First-principles data

Q: What does HSE06//r2SCAN+rVV10 give for the reaction O(surface) + H2S(g) → S(surface) + H2O(g) on initially bare rutile SnO2(110), after replacing 1.6 O per nm² by S (surface unit cell of 1.29 nm²) (remark: not checked against measurements; sensitive to the slab's thickness)?
A: The mean reaction energy between zero coverage and this coverage is -0.73 eV and the ΔEr averaged over the coverage interval starting at 0.8 nm⁻² and ending at this coverage is -0.69 eV.

Task: estimate the GGA-PBEsol result for the band of the bend of SiH bonded to three Si (8 modes per cell) at the reacting site after the step GeCl4(g) → GeCl3* + Cl* (at two bonded surface atoms (bare Si and bare Si)) on Si(110) slab with H atoms on the remaining surface sites (1.3 nm² supercell) (remark: not checked against measurements; the product may have lower forms).
Answer: infrared intensity per cell for polarization perpendicular to the surface 2.8 km/mol

Q: What does harmonic transition-state theory on RPBE//rev-vdW-DF2 give for surface Al(CH3)3 splitting into Al(CH3)2 and CH3, all adsorbed, on Al/Ni-terminated NiAl(110) precovered with 1.2 iPr-amd per nm² (1.64 nm² cell, iPr-amd: N,N'-diisopropylacetamidinate) (remark: the saddle has no imaginary mode on a rigid slab)?
A: The log10 of the reverse rate coefficient in s⁻¹ per surface site at 300 °C, for unit coverages of the reacting species is 3.7.

Q: What does GGA-PBEsol give for Ta-site-substituted KTaO3 in the perovskite structure (1 Nb per 8 f.u.) (fully relaxed, space group R3m, pseudocubic a ≤ b ≤ c, single-domain response at constant strain, 0 K) (remark: the same calculation in r2SCAN+rVV10 missed its lab check; functionals disagree on whether it's polar; the soft mode is very sensitive to the pseudopotentials; the cell is polar, so this may be a frozen ferroelectric's response)?
A: The orientationally averaged static dielectric constant is 278, the static dielectric constant along a is 278, the static permittivity εb is 278 and the zero-frequency relative permittivity for E ∥ c is 278.

Task: estimate the TASK result for Zn on Al's site near the interface of amorphous Al2O3 on amorphous In3GaZn2O8 (5.2 Å into the amorphous Al2O3 from interface 1, at a site bonded to 5 O) (remark: one site in one model; shallow levels aren't counted).
Answer: thermodynamically stable charge state with EF at the valence band maximum of amorphous In3GaZn2O8 0.00 e and defect charge state with the Fermi level at the conduction band edge of amorphous In3GaZn2O8 -1 e

Q: What does HSE06 ΔSCF on r2SCAN geometries give for a Ga atom (neighbours O at 1.80, 1.86, 1.87 and 1.89 Å; nearest metal Ga at 3.02 Å) in amorphous Ga-Zn oxide (Ga:Zn = 2:1) (defect-free, quenched sample 6) (remark: not checked against measurements; a learned potential made the glass)?
A: The Ga 2p core-level binding energy shift relative to the Ga average in the defect-free film is 0.09 eV.

Q: What does r2SCAN+rVV10//rev-vdW-DF2 give for CH3CH2OH(ads) → CH3CH2O(ads) + H(ads) on Ir(111) with 1.9 nm⁻² of preadsorbed hexafluoroacetylacetonate (1.61 nm² cell, hfac: hexafluoroacetylacetonate) (remark: the same calculation in rev-vdW-DF2 missed its lab check on clean surfaces' barriers; any barrier to entering the layer is left out)?
A: The apparent activation barrier, referenced to the gas-phase reactant is -0.24 eV.

Task: estimate the r2SCAN+rVV10 result for a Cl atom (bonded to B; one of 3 alike) of intact adsorbed BCl3 on amorphous Si2N2O with 1.7 NH2, 3.4 OH and 3.4 NH per nm² (coverage 0.85 per nm²) (remark: one small patch, and a learned potential made the glass; the surface is metastable, as it has a lower form; a bond of the surface opens).
Answer: d(Cl–B) 1.95 angstrom and vertical position with respect to the top non-H surface atom prior to adsorption 0.5 angstrom